formula, symmetry, system, functional, remark, E_vac − E_VBM [eV]
Al₂O₃, R3̄, "(112̄0) face, t_film = 9.6 Å", GGA-PBEsol, -, 7.3
In₂SeS, R3m, "freestanding sheet, 1-layer-thick film", PBE+D3(BJ), doubtful, 6.3
tetragonal gamma-LiAlO₂, -, "(001) face, t_film = 9.4 Å", GGA-PBEsol, -, 6.4
TiO₂, -, "film, in (001) orientation,, approximately 9 Å thick, with Se on the outermost O sites", PW91, -, 6.7